First-principles data

O2 on the bare iridium (111) surface, non-dissociative adsorption, θ = 0.98 nm⁻² by rev-vdW-DF2 → shortest bond from adsorbate O to surface Ir 1.98 Å